* gaseous GeMe3(acac), name: (acetylacetonato)trimethylgermane: ωB97X-D3(BJ) minimum C-Ge-O angle 74 deg, maximum C-Ge-O angle 171 deg, θ_O-Ge-O 74 deg